First-principles data

According to DFT (r2SCAN), intermetallic MoW6 [C2/m, no. 12] (under an applied pressure of 12 GPa) has a density of states within about 0.2 eV of the Fermi level of 0.419 states/eV per atom.